At the hybrid DFT (HSE06) level, conduction-band electrons in Sb8Se3S9 in P-1 shows a maximum power factor divided by relaxation time at 300 K of 13 ×10¹⁰ W/(m K² s), a maximum power factor divided by relaxation time at 600 K of 24 ×10¹⁰ W/(m K² s) and a maximum power factor divided by relaxation time at 900 K of 32 ×10¹⁰ W/(m K² s).

At the r2SCAN+U level, MgZnMn2O6 in R3 (temperature: 300 K) shows an a-axis κ_ph within one 100 nm crystallite of 6.8 W m-1 K-1, a grain-interior phonon thermal conductivity parallel to b at 100 nm grain size of 6.8 W m-1 K-1 and a c-axis lattice thermal conductivity of a single 100 nm grain of 4.4 W m-1 K-1.

According to HSE06 + SOC, MgCd4O5 in I4/m has a n_i(900 K) of 3e+16 cm^-3.

According to DFT (r2SCAN), Pb2(PO4)I in P21/c (remark: without LO-TO splitting) has a highest phonon wavenumber at q = 0 (without LO–TO splitting) of 1085 1/cm.